Computed values

Task: estimate the PBEsol ΔSCF on r²SCAN+rVV10 geometries result for an N atom (bonded to O and Co, and to Si and Co of the surface) of intact adsorbed Co(CO)3(NO) on Si-terminated bare CoSi2(111) surface (outermost trilayer Si-Co-Si) (adsorbate coverage of 0.91 per nm²) (remark: its lab check passed, but had no case like this; at best metastable, as a reacted form is lower).
Answer: E_B(N 1s) (E_F = 0, calibrated to one experimental line) 398.87 eV

Task: estimate the r²SCAN+rVV10 result for a surface Si atom (bonded to 4 O, and to O of the adsorbate; 1.5 Å below the adsorbate-free surface's top heavy atom) beside intact adsorbed SiMe3(OMe) on dried amorphous SiO2, with strained, exposed Si and 1.4 free OH per nm² (coverage 0.69 per nm²) (remark: one small patch, and a learned potential made the glass; the surface is metastable, as it has a lower form).
Answer: d_min(Si–O) 1.70 Å, maximum bond distance r_max(Si–O) 1.74 Å and surface–adsorbate Si–O bond length 1.81 Å

Q: What does optB88-vdW//rev-vdW-DF2 give for the reaction Al(C2H5)3* → Al(C2H5)2* + C2H5* on Al-terminated RuAl(100) (remark: the same calculation in rev-vdW-DF2 missed its lab check)?
A: The forward activation barrier from the adsorbed reactant is 0.74 eV and the E_a,app (from the gas-phase reactant) is -0.95 eV.

Q: What does HSE06 on r²SCAN geometries give for a Zn atom (bonded to 5 O; 2.47 Å from the defect) at interstitial H (charge -1; as a hydroxyl; nearest metals Ga at 2.5 Å, Zn at 2.5 Å, Ga at 2.9 Å, Zn at 2.9 Å and Zn at 3.2 Å) in low-density a-InGaZnO4 (ρ = 4.75 g/cm³) (remark: such values missed their lab check; a learned potential made the glass; metals trap two of the electrons, and in HSE06 such forms are almost never as stable as charge +1; includes a lasting rearrangement of the glass)?
A: The zinc-67 quadrupolar coupling C_Q is -17.8 MHz.

Q: What does B2GP-PLYP-D3(BJ)//ωB97X-D3(BJ) give for the electron-induced loss of a singly charged iodine cation from gas-phase RuI2(CO)4 leaving neutral RuI(CO)4 and 2 free electrons (remark: not checked against measurements; includes a large, rough spin-orbit shift)?
A: The thermodynamic threshold (T = 0 K) is 12.52 eV.

Task: estimate the RPBE//r²SCAN+rVV10 result for the reaction CH3* + H* → CH4(g) (recombinative desorption) at two neighbouring top atoms (Ga-CH3 and Ga-H) on otherwise H-terminated In0.25Ga0.75N(0001) (θ_H = 0.75 ML, cell area 1.11 nm²) (remark: not checked against measurements; one random arrangement of the alloy).
Answer: reaction energy to the separated products 1.18 eV, ΔE_rxn (adsorbed products, before desorption) 1.36 eV and desorption energy of the volatile product -0.18 eV

Q: What does r²SCAN+rVV10 on r²SCAN geometries give for Ni dissolved interstitially in low-k organosilicate glass (SiCOH) with two CH3 groups for every three Si (q = +1, E_F = E_g/2 above the VBM, average of the lowest-energy sites of all cells) (remark: not checked against measurements; the glass is a bond-switching model)?
A: The incorporation energy with respect to bulk Ni is 2.54 eV and the solution energy relative to a free Ni atom is -2.31 eV.

Q: What does PBE0-D3(BJ)//ωB97X-D3(BJ) give for GeHF2 → GeF2 + H (gas phase) (remark: not checked against measurements)?
A: The bond dissociation energy D_0 is 1.03 eV.

Task: estimate the ωB97M(2)//PBE0-D3(BJ) result for gaseous TaCl5 (10 Pa mixed with 100 Pa of N2) (remark: not checked against measurements).
Answer: log10 of the equilibrium fraction of formula units present as monomers at 100 °C 0.0, log10 of the equilibrium fraction of formula units present as monomers at 200 °C 0.0, log10 of the equilibrium fraction of formula units present as monomers at 300 °C 0.0 and log10 of the equilibrium fraction of formula units present as monomers at 400 °C 0.0

Task: estimate the ωB97M-V//ωB97X-D3(BJ) result for the gas-phase dissociation HfBr(NMe2)3⁺ → Hf(NMe2)3 + Br⁺ (remark: not checked against measurements).
Answer: D(0 K) 9.23 eV

Task: estimate the transition-state theory on optB88-vdW//r²SCAN+rVV10 result for the reaction [C5H9O2]* + MoCl5 → Cl* + [C5H9O2]MoCl4* at a full inhibitor layer of pivalic acid (bound by tBuCOOH → C5H9O2* + ½ H2; 3.9 per nm²), less one molecule per cell, on clean TiN(100) surface (A = 1.78 nm², P = 10 Pa) (remark: not checked against measurements; each molecule is taken to wait as the bound ion; from a constrained structure, not a true saddle; the adsorbed precursor is ionized, so this holds only at about one per cell; with estimated vibrations).
Answer: log10 of the surface reaction rate constant relative to the adsorbed state, k in s⁻¹, T = 400 °C -10.3

Q: What does optB88-vdW//rev-vdW-DF2 give for the MoF adsorbate on Mo(321) (remark: the same calculation in rev-vdW-DF2 missed its lab check)?
A: The formation energy, ΔE_form, using solid Mo, HF gas and H2 gas as references is -1.29 eV.

Q: What does HSE06 on r²SCAN geometries give for an O atom (bonded to 2 In and 2 Zn; 2.87 Å from the defect) at interstitial H (charge -1; as a hydroxyl; nearest metals Zn at 2.6 Å, In at 2.7 Å, In at 2.8 Å, Zn at 2.9 Å and Zn at 2.9 Å) in amorphous In-Zn oxide (In:Zn = 1:3) (remark: such values missed their lab check; a learned potential made the glass; it may ionize in a larger cell; metals trap two of the electrons, and in HSE06 such forms are almost never as stable as charge +1; the sign means little, as η is near 1)?
A: The C_Q(¹⁷O) is 2.18 MHz.

Task: estimate the HSE06-D3(BJ)//r²SCAN+rVV10 result for an inhibitor layer of pivalic acid (bound by tBuCOOH + OH* → C5H9O2* + H2O) on non-crystalline HfO2 with 6.7 surface OH groups per square nanometer (in-plane cell area 1.19 nm²) (remark: r2SCAN+rVV10 missed its lab check on layers' densities and losses; one patch of a glass that a learned potential made).
Answer: ΔE per molecule added, θ = 0 → 0.8 nm⁻² -0.70 eV, ΔE per molecule added, θ = 0.8 → 1.7 nm⁻² -0.99 eV, ΔE per molecule added, θ = 1.7 → 2.5 nm⁻² -0.82 eV, ΔE per molecule added, θ = 2.5 → 3.3 nm⁻² -0.70 eV and ΔE per molecule added, θ = 3.3 → 4.2 nm⁻² 0.61 eV

Q: What does RPBE ΔSCF on r²SCAN+rVV10 geometries give for a Si atom (bonded to N and 3 C) of intact adsorbed SiMe3(NEt2) on O-precovered Ru(0001) (0.25 ML, hcp sites, 2×2) (adsorbate coverage of 0.99 per nm²) (remark: not checked against measurements; the hole is probably overscreened in this small cell)?
A: The core-level Si 2p3/2 binding-energy shift (relative to Si bonded to N and 3 C in gaseous SiMe3(NEt2), after adding the adsorbate-free surface's work function) is -0.16 eV.

Q: What does PBEsol ΔSCF on r²SCAN geometries give for a complex of Cu in an interstitial position and B at a substitutional site in diamond cubic Si in No. 227 (charge 0, atom: Si with 1 B at 2.16 Å, 3 Si at 2.37 to 2.45 Å and 1 Cu at 2.48 Å, 2.2 Å from the defect) (remark: such values missed their lab check; one k-point can split like atoms by about 0.3 eV; the frozen core may make Si's shifts 10 to 20% too large)?
A: The Si 2p XPS chemical shift relative to the defect-free host is 0.20 eV.